DFT results

FePd3Cu(100) slab in Cmcm, 7.8 Å thin film by HISS -> largest spin moment on one atom 3.629 μB